DFT results

PBEsol ΔSCF on r2SCAN+rVV10 geometries run on bare Ir(111), surface Ir atom (bonded to 9 Ir, and to C and Co of the adsorbate; level with the adsorbate-free surface's top heavy atom) beside intact adsorbed CoCp(CO)2, coverage 0.98 per nm² (remark: its lab check passed, but had no case like this; partly dissociated, with a bond stretched by over 18%; at best metastable, as a reacted form is lower) finished: core-level Ir 4f7/2 binding energy (from the Fermi level, calibrated to one measured line) = 60.62 eV, core-level Ir 4f7/2 binding-energy shift (relative to the substrate's own line) = -0.19 eV